Calculated properties

Q: What does transition-state theory on r2SCAN+rVV10 give for the reaction Hf(OtBu)4 → C16H35HfO4* + H* (by C-H scission; Hf(OtBu)4 = tetrakis(tert-butoxo)hafnium) at a full inhibitor layer of ethanol (bound by EtOH → C2H5O* + ½ H2; 6.7 per nm²) on pristine W(110) (1.48 nm² cell, gas at 10 Pa) (remark: not checked against measurements; a product has no bond to the surface, and might desorb; an unconfirmed saddle; with estimated vibrations)?
A: The log10 of the reverse rate constant in s⁻¹ at 250 °C is 6.0.

Q: What does transition-state theory on r2SCAN+rVV10 give for the reaction O-H* + Hf(NMe2)4 → O-Hf(NMe2)3* + HNMe2 (Hf(NMe2)4 = tetrakis(dimethylamido)hafnium) at a full inhibitor layer of bis(dimethylamino)dimethylsilane (bound by SiMe2(NMe2)2 + H* → SiC4H12N* + C2H7N; 1.8 per nm²), less one molecule per cell, on amorphous Al2O3 with 7.2 OH/nm² (1.11 nm² cell, gas at 10 Pa) (remark: not checked against measurements; one patch of a glass that a learned potential made; other bonds change too; the slab has a lower form; with estimated vibrations)?
A: The log10 of the reverse rate constant in s⁻¹ at 250 °C is -3.4, the activation energy from the local Arrhenius slope for gaseous product desorption at 250 °C is 1.55 eV, the log₁₀ of the Arrhenius prefactor for desorption of the gaseous reaction product, in s⁻¹, at 250 °C is 16.8 and the log10 of the first-order rate constant for desorption of the gaseous product in s⁻¹ at 250 °C is 1.9.